GeO2 (P6322) was studied in DFT-HSE06, where its theoretical E_g (direct) equals 5.46 eV and its theoretical E_gap with SO coupling equals 5.35 eV. Experiment gives GeO2 (rutile, P42/mnm) a band gap of 4.6 eV and a band gap of 4.68 eV.